DFT results

SrNbO3 [Imma, #74] / DFT-r2SCAN / electronic density of states at the Fermi level N(EF) 0.25 per eV per atom
Sc2FeCoGa4 [Pm] / DFT-r2SCAN / electronic density of states at the Fermi level N(EF) 0.43 per eV per atom
CaTa6Sn6 [P6/mmm, #191] / DFT-r2SCAN / electronic density of states at the Fermi level N(EF) 0.38 per eV per atom
Ti3Pt2Ga [P4/mmm, #123] / DFT-r2SCAN / electronic density of states at the Fermi level N(EF) 0.55 per eV per atom
Hf2Pd2Cu2InAl [P-4m2] / DFT-r2SCAN / electronic density of states at the Fermi level N(EF) 0.36 per eV per atom
BaY2Si6 [P6/mmm, #191] / DFT-r2SCAN / electronic density of states at the Fermi level N(EF) 0.48 per eV per atom
BaAg10In2 [Fmmm, #69] / DFT-r2SCAN / electronic density of states at the Fermi level N(EF) 0.29 per eV per atom
Ca5Rh2 [C2/c, #15] / DFT-r2SCAN / electronic density of states at the Fermi level N(EF) 0.49 per eV per atom
Sc4RuCu2Zn [R-3m, #166] / DFT-r2SCAN / electronic density of states at the Fermi level N(EF) 0.63 per eV per atom
BaNbAs [P4/nmm] / r2SCAN+rVV10 / electronic density of states at the Fermi level N(EF) 0.27 per eV per atom
CaLa3Ge2 [Pmc21] / DFT-r2SCAN / electronic density of states at the Fermi level N(EF) 0.46 per eV per atom
Zr6MoBi2 [P-62m, #189] / DFT-r2SCAN / electronic density of states at the Fermi level N(EF) 0.59 per eV per atom
Ta5NbC4 [C2/m, #12] / DFT-r2SCAN / electronic density of states at the Fermi level N(EF) 0.23 per eV per atom
Li2CePaSe4 [P2/m] / DFT-r2SCAN / electronic density of states at the Fermi level N(EF) 0.26 per eV per atom
Sr3Ag3Zn8 [Immm] / DFT-r2SCAN / electronic density of states at the Fermi level N(EF) 0.45 per eV per atom
La2Ru2Al [Immm, #71] / DFT-r2SCAN / electronic density of states at the Fermi level N(EF) 0.55 per eV per atom
AgBiGeTe3 [P21/m] / r2SCAN+rVV10 / electronic density of states at the Fermi level N(EF) 0.055 per eV per atom
ZrFeGe2 [Pbam, #55] / DFT-r2SCAN / electronic density of states at the Fermi level N(EF) 0.46 per eV per atom
Ni15GaSi4 [P4/mmm] / DFT-r2SCAN / electronic density of states at the Fermi level N(EF) 0.53 per eV per atom
Cu5Au6Si [Immm, #71] / DFT-r2SCAN / electronic density of states at the Fermi level N(EF) 0.29 per eV per atom
Ba2AgSe3 [Cmcm, #63] / r2SCAN+rVV10 / electronic density of states at the Fermi level N(EF) 0.62 per eV per atom
Pd4Ga [Fdd2, #43] / DFT-r2SCAN / electronic density of states at the Fermi level N(EF) 0.46 per eV per atom
Ag7BiSe6 [R3, #146] / DFT-r2SCAN / electronic density of states at the Fermi level N(EF) 0.65 per eV per atom
Rb3Pu2HfS6 [C2/m, #12] / r2SCAN+rVV10 / electronic density of states at the Fermi level N(EF) 0.51 per eV per atom